DFT results

Crystal, Space group, System, Theory, Remark, Result
Cu2ZnGeTe4, I-4, "Zn-on-Cu antisite defect, site 2a at 0 0 0, in the growth that favours it most", r2SCAN+rVV10 with HSE06 band edges, further charges may be stable, ΔEf(q = +1) with the Fermi energy at the VBM 0.14 eV
chalcopyrite BeSnAs2, I-42d, "vacancy on the As sublattice, in the growth that favours it most", r2SCAN with HSE06 band edges, -, ΔEf(q = +1) with the Fermi energy at the VBM 1.35 eV; ΔEf(q = 0) with the Fermi energy at the VBM 1.65 eV; ΔEf(q = -1) with the Fermi energy at the VBM 2.37 eV
MgGa4O7, C2/c, "interstitial H, in the growth that favours it most", r2SCAN with HSE06 band edges, -, ΔEf(q = +1) with the Fermi energy at the VBM -2.23 eV; ΔEf(q = -1) with the Fermi energy at the VBM 6.11 eV
chalcopyrite silver gallium selenide, I-42d, "F replacing Se, in the growth that favours it most", r2SCAN+rVV10 with HSE06 band edges, -, ΔEf(q = +1) with the Fermi energy at the VBM 0.77 eV; ΔEf(q = 0) with the Fermi energy at the VBM 2.10 eV; ΔEf(q = -1) with the Fermi energy at the VBM 2.80 eV